- Os (P63/mmc), Ti on Os's site: optB86b-vdW on r²SCAN geometries (remark: not checked against measurements) solution energy (against bulk Ti) -1.15 eV
- MgZnSe2 (P-4m2), Pd substituting for Mg, chemically ordered alloy: HSE06 hybrid DFT (remark: less sure for a partly filled d or f shell; the host's gap may be too narrow) transition level above valence band (+1/0) 0.61 eV, transition level below conduction band (+1/0) 2.33 eV, transition level above valence band (0/-1) 1.60 eV, transition level below conduction band (0/-1) 1.35 eV
- bare Pd(111) surface, C atom (bonded to 3 H and O) of intact adsorbed MeOH, coverage 0.95 × 10¹⁴ cm⁻²: r²SCAN ΔSCF on r²SCAN+rVV10 geometries core-level C 1s binding energy (from the Fermi level, calibrated to one measured line) 285.91 eV
- amorphous In-Zn oxide (In:Zn = 5:1), O atom (bonded to 4 In; 2.97 Å from the defect) at an O vacancy holding two H (charge 0; as two H on metals; the missing O was bonded to 3 In; nearest metals In at 1.8 Å, In at 2.2 Å, In at 2.3 Å, In at 3.1 Å and In at 3.3 Å): r2SCAN meta-GGA (remark: such values missed their lab check; a learned potential made the glass; includes a lasting rearrangement of the glass) quadrupole coupling C_Q of ¹⁷O -3.03 MHz, field-gradient asymmetry η 0.60
- β-Si3N4(0001) with surface densities of 6.0 nm⁻² for NH2 and 6.0 nm⁻² for NH, band of the antisymmetric C-H stretch of CH2 bonded to C and Ru (2 modes per cell) at the reacting site after the step Ru(dmbd)(CO)3 → Ru(dmbd)(CO)2* + CO (dmbd = 2,3-dimethylbutadiene), supercell cross-section 1.5 nm²: DFT (PBEsol) (remark: the product may have lower forms) mean length of the stretching bonds 1.097 Å
- ScAl (Pm-3m), Sb substituting for Al: r2SCAN meta-GGA (remark: not checked against measurements) solution energy (against bulk Sb and bulk Al) 0.30 eV
- hydroxylated (0001) surface of α-Al2O3 with a bridging OH density of 15.3 nm⁻², surface O atom (bonded to H and 2 Al, and to Al of the adsorbate; donating an H bond to O; 0.1 Å above the adsorbate-free surface's top heavy atom) beside the adsorbed product of the step O-AlEt2* + H2O2 → O-AlEt(OEt)* + H2O (earlier: AlEt3 monomer binds at O-H and loses Et as C2H6), coverage 0.73 × 10¹⁴ cm⁻²: PBEsol ΔSCF on r²SCAN+rVV10 geometries (remark: its lab check passed, but had no case like this; the product may have lower forms) core-level O 1s binding energy (from the vacuum level of the adsorbate-free surface, calibrated to one measured line) 536.14 eV, core-level O 1s binding-energy shift (relative to the substrate's own line) 1.80 eV
- m-hafnium dioxide, Mg substituting for Hf complexed with S substituting for O, charge +1, spin 1/2, on the O site with 3 Hf at a mean 2.08 Å, about C1 symmetry, nucleus: S with 1 O at 1.61 Å, 1 Mg at 2.43 Å and 2 Hf at 2.70 to 2.95 Å, part of the defect and with the most spin: HSE06 hybrid DFT (remark: this charge is never the stable one; the isotropic part lacks core polarization) isotropic ³³S hyperfine coupling a 91.3 MHz, axial ³³S hyperfine coupling b (A∥ = a + 2b) 67.2 MHz
- beta-gallia, Ca substituting for Ga complexed with Zn substituting for Ga, charge -1, spin 1/2, on the Ga site with 4 O at a mean 1.84 Å and the Ga site with 6 O at a mean 2.00 Å, about C1 symmetry, nucleus: Ga with 4 O at 1.83 to 1.87 Å, 3.38 Å from the atom with the most spin: PBEsol on HSE06 geometries (remark: the isotropic part lacks core polarization) isotropic ⁶⁹Ga hyperfine coupling a -21.7 MHz, axial ⁶⁹Ga hyperfine coupling b (A∥ = a + 2b) 0.65 MHz
- SiO2(101) (α-cristobalite, 4.9 single silanols/nm²), band of the C-C stretch of CH bonded to two C and Hf (the lower in wavenumber of 2 such; 2 modes per cell) at the reacting site after the step O-H* + HfCp2Cl2 → O-Hf(C5H5)2Cl* + HCl, supercell cross-section 1.6 nm²: r²SCAN+rVV10 (remark: the product may have lower forms) mean length of the stretching bonds 1.415 Å, Cartesian force constant between the bond's two atoms (along the bond) 29.3 eV/Å²
- a free-standing (0001) film of 6 cation layers cut from wurtzite (P63mc) ZnO, 2×2 cell, with 3 × (Cl⁻ added on the positive face and H⁺ added on the negative face) per 36 Å² cell: PBEsol on r²SCAN+rVV10 geometries (remark: not checked against measurements; unsure, as the film's gap is nearly or fully closed in r2SCAN+rVV10; sensitive to the arrangement of H) vacuum level at the polarization's positive face minus that at its negative face 5.54 eV
- Si (elemental silicon), substitutional Bi complexed with the Si self-interstitial, spin-polarized, total moment 0 μB at charge state +1 and 1 μB at charge state 0, not the lowest-energy structure but a metastable one at charge state +1: r2SCAN meta-GGA (remark: it has rearranged away from the named sites; such values missed their lab check) emission width at 0 K (electron capture at charge +1) 0.05 eV, emission width at 0 K (hole capture at charge 0) 0.04 eV
- bare rutile GeO2(110), etch step *Ge + *OH + HCl(g) → *Ge-Cl + H2O(g) (HCl turning OH into H2O; once the site has reacted with 1 HCl), 1.07 nm² cell: rev-vdW-DF2//r²SCAN+rVV10 (remark: not checked against measurements; a better way to the gas may need less; sensitive to the slab's thickness) desorption energy of the gaseous product 2.01 eV
- Co (cobalt metal) (P6_3/mmc), C hopping between interstitial positions, spin-polarized (FM), top saddle along the in-plane (001) migration path, CN(C–Co) = 6: RPBE shortest C-Co distance 1.73 Å, distance of C from the nearest ideal Co site 1.25 Å, length of C's hop 2.52 Å
- O vacancy with added F near the interface of amorphous Al2O3 on β-Ga2O3(-201), within non-crystalline Al2O3, 0.7 Å from interface no. 2: HSE06 hybrid DFT (remark: one site in one model) net spin moment (charge state +1) 0.00 μB, length of the F atom's shortest bond, to Al (charge state +1) 1.979 Å, intrinsic atomic orbital (IAO) charge of the F atom (charge state +1) -0.45 e
- the reaction SiH3Cl* → SiH2Cl* + H* on Si-terminated tetragonal MoSi2(112) precovered with 16.9 F per nm², 1.24 nm² cell: r²SCAN+rVV10//rev-vdW-DF2 (remark: not checked against measurements; the surface itself rearranges; the layer rearranges into a higher form than its reference, and a lower one may exist; the layer has a lower arrangement that the search missed; may include a further rebuilding of the surface) reaction energy (each species adsorbed separately) 0.94 eV